With r2SCAN+rVV10//rev-vdW-DF2, we obtain for the surface reaction CH3CHC(O)CHC_ads → CH2CHC(O)CHC_ads + H_ads on single-crystal Ru(0001) (remark: the same calculation in rev-vdW-DF2 missed its lab check) an energy barrier for the surface reaction from the adsorbed initial state of 0.39 eV.